Computed values

1. amorphous InGaZnO4 cooled from the melt at 270 K/ps, O atom (bonded to 1 In and 2 Ga; 2.64 Å from the defect) at an O vacancy (charge 0; the missing O was bonded to 2 In and 1 Ga; nearest metals Ga at 1.7 Å, In at 2.0 Å, In at 2.5 Å, Zn at 2.9 Å and In at 3.0 Å): LAK on r2SCAN geometries (remark: such values missed their lab check; a learned potential made the glass) electric quadrupole coupling constant C_Q of the O-17 nucleus 4.64 MHz